Simulation summary

When C6H24B2CrN2 (space group C2/c) is calculated with r²SCAN+rVV10, the boron 2p occupation number per atom is 2.8, the occupied B 2p band centre relative to the VBM is -3.27 eV, the carbon 2p occupation number per atom is 3.0 and the occupied C 2p band centre relative to the VBM is -6.36 eV. We ran r²SCAN+rVV10 on C6H20I4N2O2Pb (space group P21/c) and found that its iodine 5p occupation number per atom is 5.5 and its occupied I 5p band centre relative to the VBM is -1.23 eV. When TiAu3Zn (space group C2/m) is calculated with r2SCAN meta-GGA, the titanium 3d occupation number per atom is 2.9, the Ti 3d-band center vs. E_F (occupied states) is -1.86 eV, the gold 5d occupation number per atom is 9.7, the Au 5d-band center vs. E_F (occupied states) is -5.05 eV, the zinc 3d occupation number per atom is 10 and the Zn 3d-band center vs. E_F (occupied states) is -7.78 eV. When YAsO4 (space group P21/c) is calculated with r2SCAN meta-GGA, the yttrium 4d occupation number per atom is 1.1, the occupied Y 4d band centre relative to the VBM is -2.76 eV, the arsenic 4s occupation number per atom is 0.5, the occupied As 4s band centre relative to the VBM is -7.90 eV, the arsenic 4p occupation number per atom is 1.2 and the occupied As 4p band centre relative to the VBM is -4.44 eV.